Calculated properties

Formula; Symmetry; Theory; Remark; Optical index n; Birefringence; experimental value
alpha-CsCl; Pm-3m; PBE0; of the electrons alone, at long wavelengths; 1.62; 0.000; refractive index = 1.712 (cubic, single crystal, at 300 nm, 298 K)